Computed values

PbCl$_2$, 2D sheet, on the lattice of PbBr2
functional: GGA-PBE
computed smallest direct gap: 3.714 eV

ordered SnSe$_{0.5}$Te$_{0.5}$ (P4/mmm, No. 123), on the lattice of Ge2SeTe
functional: HSEsol
computed band gap: 0.00 eV